Simulation summary

r²SCAN on HSE06 geometries run on 4H-SiC, Ir_Si, 4H polytype, charge state -1, S = 1, hexagonal Si site, approximately Cs symmetry (remark: the ground state is unsure) finished: integrated spin density summed over all C sites = 0.79 electrons, integrated spin density summed over all Ir sites = 0.79 electrons, integrated spin density summed over all Si sites = 0.42 electrons
PBEsol on HSE06 geometries run on diamond (C), N_C-Ge_C associate, spin-1/2 center with charge 0, near-Cs symmetry finished: integrated spin density summed over all C sites = 0.81 electrons, integrated spin density summed over all Ge sites = 0.00 electrons, integrated spin density summed over all N sites = 0.18 electrons